Calculated properties

orthorhombic lanthanum palladium nitride (La$_{2}$PdN) (Cmcm, no. 63) by r²SCAN -> ρ × λ (worst axis) 60.3 ×10⁻¹⁶ Ω m²
Co3Pt2 (Fdd2) by r²SCAN -> ρ × λ (worst axis) 18.0 ×10⁻¹⁶ Ω m², spin polarization P of the electric current 86 %
monoclinic intermetallic SrAu$_{4}$In$_{5}$ (C2/m, no. 12) by r²SCAN -> ρ × λ (worst axis) 39.6 ×10⁻¹⁶ Ω m²
orthorhombic strontium platinum arsenide (Sr$_{2}$PtAs$_{3}$) (Fmmm, no. 69) by r2SCAN+rVV10 -> ρ × λ (worst axis) 111 ×10⁻¹⁶ Ω m²
hexagonal intermetallic Zr$_{2}$Mo$_{3}$Co (P6$_{3}$/mmc, no. 194) by r²SCAN -> ρ × λ (worst axis) 23.0 ×10⁻¹⁶ Ω m²
Ca5AgGa4 (P4/mmm) by r²SCAN -> ρ × λ (worst axis) 16.9 ×10⁻¹⁶ Ω m²
tetragonal intermetallic WPd$_{6}$Zn (P4/mmm, no. 123) by r²SCAN -> ρ × λ (worst axis) 50.2 ×10⁻¹⁶ Ω m²
tetragonal hafnium titanium arsenide (HfTiAs) (I4/mmm, no. 139) by r²SCAN -> ρ × λ (worst axis) 48.5 ×10⁻¹⁶ Ω m²
orthorhombic intermetallic Ni$_{2}$Cu$_{2}$Zn$_{3}$ (Cmmm, no. 65) by r²SCAN -> ρ × λ (worst axis) 13.2 ×10⁻¹⁶ Ω m²
monoclinic barium nickel arsenide (BaNi$_{3}$As$_{2}$) (C2/m, no. 12) by r²SCAN -> ρ × λ (worst axis) 40.8 ×10⁻¹⁶ Ω m²
tetragonal intermetallic ScPd$_{9}$Ga$_{2}$ (P4/mmm, no. 123) by r²SCAN -> ρ × λ (worst axis) 17.2 ×10⁻¹⁶ Ω m²
monoclinic intermetallic La$_{6}$FePd$_{2}$ (P2$_{1}$/c, no. 14) by r²SCAN -> ρ × λ (worst axis) 35.5 ×10⁻¹⁶ Ω m², spin polarization P of the electric current 9 %
CaAuAl (P21/m) by r²SCAN -> ρ × λ (worst axis) 41.3 ×10⁻¹⁶ Ω m²
monoclinic intermetallic Sr$_{3}$Cu$_{4}$Au$_{2}$ (C2/m, no. 12) by r²SCAN -> ρ × λ (worst axis) 24.8 ×10⁻¹⁶ Ω m²
trigonal ordered Ta$_{0.75}$Nb$_{0.25}$V$_{2}$ (P3m1, no. 156) by r²SCAN -> ρ × λ (worst axis) 23.2 ×10⁻¹⁶ Ω m²
orthorhombic intermetallic Ti$_{2}$NbMo$_{3}$ (Imma, no. 74) by r²SCAN -> ρ × λ (worst axis) 7.23 ×10⁻¹⁶ Ω m²